DFT results

Q: What does r2SCAN meta-GGA give for Bi4O3(BO3)2 (space group P21/c)?
A: The calculated band gap is 3.3 eV.
Experiment gives Bi4O3(BO3)2 (P21/c) a band gap of 3.02 eV.